Formula & System & Method & Remark & Thermochemical threshold E$_{th}$(0 K) [eV] \\
\hline
the gas-phase dissociative ionization e⁻ + Hf(NCO) → Hf⁺ + NCO + 2 e⁻ & - & r²SCAN-D4//ωB97X-D3(BJ) & not checked against measurements; an atom's spin-orbit lowering may be too small & 11.77 \\
gas-phase dissociative electron attachment e⁻ + 1,3-C4F6 → CF2CFCFCF + F⁻ & parent molecule: hexafluoro-1,3-butadiene & r²SCAN-D4//ωB97X-D3(BJ) & not checked against measurements & 2.08 \\
the gas-phase ion-pair formation e⁻ + CH2FCN → CH2CN⁺ + F⁻ + e⁻ & parent molecule: fluoroacetonitrile & B2GP-PLYP-D3(BJ)//ωB97X-D3(BJ) & not checked against measurements & 10.98 \\
the gas-phase dissociative electron attachment e⁻ + SeCl4 → SeCl3 + Cl⁻ & - & r²SCAN-D4//ωB97X-D3(BJ) & not checked against measurements & -1.69 \\
gas-phase dissociative ionization e⁻ + Ga(allyl)Me → GaMe + allyl⁺ + 2 e⁻ & - & B2GP-PLYP-D3(BJ)//ωB97X-D3(BJ) & not checked against measurements & 8.81 \\
dipolar dissociation (DD) channel e⁻ + AlOCl2 → O⁻ + [AlCl2]⁺ + e⁻ (gas phase) & - & ωB97M-V//ωB97X-D3(BJ) & not checked against measurements & 10.91 \\
gas-phase dissociative ionization e⁻ + As(SiMe3)Cl2 → As(SiMe3)Cl⁺ (rearranged) + Cl + 2 e⁻ & - & PBE0-D3(BJ)//ωB97X-D3(BJ) & not checked against measurements & 11.07 \\
gas-phase dissociative ionization e⁻ + SnH2Ph → SnHPh + H⁺ + 2 e⁻ & - & B2GP-PLYP-D3(BJ)//ωB97X-D3(BJ) & not checked against measurements & 15.36 \\
gas-phase dissociative electron attachment e⁻ + SnMe(NH2)3 → SnMe(NH2)2⁻ + NH2 & - & ωB97M-V//ωB97X-D3(BJ) & not checked against measurements & 1.37 \\
dissociative attachment process e + PH$_2$(CF$_3$) → H⁻ + PH(CF$_3$) in the gas phase & - & CCSD(T)//ωB97X-D3(BJ) & not checked against measurements & 2.78 \\
the gas-phase ion-pair formation e⁻ + Fe(CO)3(N2) → Fe(CO)3⁻ + N2⁺ + e⁻ & - & B2GP-PLYP-D3(BJ)//ωB97X-D3(BJ) & not checked against measurements; spin-contaminated; a ground state's spin is unsure & 14.44 \\
gas-phase dissociative electron attachment e⁻ + SiHMe(OEt)2 → SiMe(OEt)2 + H⁻ & - & B2GP-PLYP-D3(BJ)//ωB97X-D3(BJ) & not checked against measurements & 3.46 \\